DFT results

Task: estimate the r²SCAN result for RuSi (Pm$\bar{3}$m) (pure shear stress on the (110) plane in the [1$\bar{1}$1] direction) (remark: past the first instability in r2SCAN).
Answer: strain normal to the shear plane at 14% shear strain 2.3 %, strain normal to the shear plane at 17.5% shear strain 3.5 %, strain normal to the shear plane at 19.8% shear strain 4.4 %, strain normal to the shear plane at 21% shear strain 4.9 %, strain normal to the shear plane at 22.8% shear strain 5.7 % and strain normal to the shear plane at 24.5% shear strain 6.3 %

Task: estimate the r²SCAN result for ZrN (Fm$\bar{3}$m) ((110)[1$\bar{1}$0] shear superimposed on a constant hydrostatic tensile stress of 2 GPa, other stress components relaxed, stress and strain relative to the hydrostatic state).
Answer: strain normal to the shear plane at 1.4% shear strain 0.0 %, strain normal to the shear plane at 3.5% shear strain 0.2 %, strain normal to the shear plane at 7% shear strain 0.7 % and strain normal to the shear plane at 10.5% shear strain 1.7 %

Task: estimate the r²SCAN result for GaAs (F-43m) (in shear on (111) along [1-10], other stresses relaxed).
Answer: strain normal to the shear plane at 21% shear strain 0.4 %, strain normal to the shear plane at 24.5% shear strain 0.4 %, strain normal to the shear plane at 28% shear strain 0.2 %, strain normal to the shear plane at 31.5% shear strain 0.0 %, strain normal to the shear plane at 35% shear strain -0.4 % and strain normal to the shear plane at 38.5% shear strain -0.7 %